DFT results

hybrid DFT (HSE06) run on Cu3Ga3SiTe8 in P-4 finished: calculated band gap = 1.63 eV
r2SCAN+rVV10 run on Y2Sn3Sb in Amm2 finished: calculated band gap = 0.00 eV
DD-r2SCANH run on CaTiSiO5 in C2/c finished: calculated band gap = 5.73 eV
hybrid DFT (HSE06) run on GaSiO3 in I41/a finished: calculated band gap = 4.42 eV